Simulation summary

We ran DFT-r2SCAN on interstitial sulfur (S(i)) in Mo2C (Pbcn) (another low-energy site, S takes the site of one C and kicks it out, S with 6 Mo neighbors and 0.06 Å from the nearest ideal C site, host C off-lattice) and found that its S vibrational energy ħω (lowest of three modes, frozen host lattice) is 45 meV, its S LVM energy (middle of 3 modes, fixed host) is 54 meV and its vibrational quantum hν of S in a rigid host (stiffest of three modes) is 55 meV.

When sulfur interstitial migration in Ti5Si3 (P63/mcm) (highest-lying saddle-point configuration for sulfur migration in the [001] direction, 3-fold coordinated by titanium) is calculated with DFT-r2SCAN, the lower vibrational energy ħω of S perpendicular to the migration path (host atoms fixed) is 51 meV and the energy ħω of the higher of the two S modes transverse to the diffusion path (frozen lattice) is 51 meV.

We ran DFT-r2SCAN on interstitial sulfur (S(i)) in CoSi (P213) (minimum-energy S site, neighbors: 3 Co and 2 Si, with Si dislodged from host lattice sites) and found that its S vibrational energy ħω (lowest of three modes, frozen host lattice) is 45 meV, its S LVM energy (middle of 3 modes, fixed host) is 59 meV and its vibrational quantum hν of S in a rigid host (stiffest of three modes) is 66 meV.

When the S–vacancy complex in Ti (P63/mmc) (nearest neighbors of S: 10 Ti) is calculated with DFT-r2SCAN, the S vibrational energy ħω (lowest of three modes, frozen host lattice) is 26 meV, the S LVM energy (middle of 3 modes, fixed host) is 29 meV and the vibrational quantum hν of S in a rigid host (stiffest of three modes) is 32 meV.

When sulfur trapped by the ruthenium vacancy in Ru2Al3 (I4/mmm) (S coordinated by 4 Ru and 5 Al, one Al displaced from its lattice site onto the Ru sublattice) is calculated with DFT-r2SCAN, the S vibrational energy ħω (lowest of three modes, frozen host lattice) is 41 meV, the S LVM energy (middle of 3 modes, fixed host) is 41 meV and the vibrational quantum hν of S in a rigid host (stiffest of three modes) is 41 meV.